Calculated properties

At the harmonic transition-state theory on rev-vdW-DF2 level, cyclo[CH(O)CHCH2CH2CHCH]* + O* → cyclo[CH(O)CHCHCH2CHCH]* + OH* on Rh(100) (remark: this method missed its lab check on barriers; a lower minimum than the products' lies just after the saddle) shows a log10(k_rev/s⁻¹) at 300 °C, per site at unit coverages of -1.8.